* monoclinic HfO2 in P21/c, monoclinic, H_i-F_O, charge -1, spin 1/2, on the O site with 3 Hf at a mean 2.08 Å, about C1 symmetry, nucleus: Hf with 7 O at 2.05 to 2.26 Å, 3.41 Å from the atom with the most spin: r2SCAN on HSE06 geometries (remark: hardly checked against measurements for such a metal; this charge is never the stable one; the orbital term is left out, and may be large; the isotropic part lacks core polarization) A_iso(¹⁷⁷Hf) 22.9 MHz, axial part (A∥ − A_iso)/2 of the ¹⁷⁷Hf hyperfine tensor -0.55 MHz